Calculated properties

[HSE06 on r²SCAN geometries] a-InGaZnO4 at a low density of 4.75 g/cm³, O atom (bonded to 1 Ga and 2 Zn; 3.84 Å from the defect) at interstitial H (charge +1; as a hydroxyl; nearest metals Ga at 2.4 Å, Ga at 2.6 Å, Zn at 2.7 Å, Zn at 2.9 Å and In at 3.2 Å) (remark: such values missed their lab check; a learned potential made the glass): ¹⁷O C_Q = 4.00 MHz